DFT results

Crystal & Symmetry & Case & Functional & Remark & Result \\
\hline
Cu2HgSnSe2S2 & Fmm2 & - & r2SCAN + spin-orbit coupling & The undoped crystal's own electrons and holes change the coefficient by 10 μV/K or more up to 10¹⁹ per cm³ at 300 K, up to 10²⁰ at 600 K and up to 10²⁰ at 900 K, and the second set's often at heavier doping and lower temperature too. Those values, of which some even have their sign reversed, hang on the gap, and on giving electrons and holes the same relaxation time. r2SCAN usually makes a gap too narrow. HSE06 gives these bands a gap of 0.54 eV & σ/τ (undoped, 300 K) 0.39 ×10¹⁸ per Ω m s; σ/τ (undoped, 600 K) 1.7 ×10¹⁸ per Ω m s; σ/τ (undoped, 900 K) 3.6 ×10¹⁸ per Ω m s \\
Cu3TaSe3S & R3m & at 300 K & r²SCAN & - & median phonon mean free path for heat conduction 100 nm; κ-weighted median phonon speed 1.8 km s⁻¹; κ-weighted median phonon relaxation time 50 ps \\
Ba3CaO4 & Amm2 & electrons & r2SCAN + spin-orbit coupling & - & max. power factor/τ (Seebeck magnitude ≥ 100 μV/K, T = 300 K) 4.1 ×10¹⁰ W/(m K² s); max. power factor/τ (Seebeck magnitude ≥ 100 μV/K, T = 600 K) 27 ×10¹⁰ W/(m K² s) \\
trigonal La$_{6}$Ge$_{3}$S$_{14}$ & P3, No. 143 & - & r²SCAN & - & formation energy per atom -1.81 eV/atom \\